CaLa2N (R3m); r2SCAN+rVV10; nearest neighbours (La–N) 2.58 Å; nearest neighbours (Ca–Ca) 3.76 Å